Calculated properties

full-Heusler TiPd2Sn, cobalt incorporated on the palladium sublattice, 1 of 16 replaced
functional: HSE06
remark: doubtful: it includes the strain energy of another functional's geometry
ΔE_sub: 1.6 eV

glaserite-type K3NaMo2O8 (P-3m1, trigonal), neutral oxygen vacancy (2-fold site), 42-atom simulation cell
functional: HSE06
mean radial displacement of the defect's first coordination shell (positive outward): 0.066 angstrom
max. displacement of host atoms: 0.309 angstrom

Sr3CaZn2, film, in (110) orientation,, with a thickness of about 8 Å
functional: PBEsol
unit-cell parameter a: 5.416 angstrom
lattice constant b: 13.77 angstrom
average nearest-neighbour interatomic distance: 3.182 angstrom
z_max − z_min of the atomic positions: 5.627 angstrom

Hf2Ta3V2C7 (R3m, rhombohedral), phosphorus incorporated on the carbon sublattice (site 3 of 7), 4.76% P doping
functional: HSE12s
electronic DOS in a window of about ±0.4 eV centered on the Fermi energy: 0.238 states/eV per atom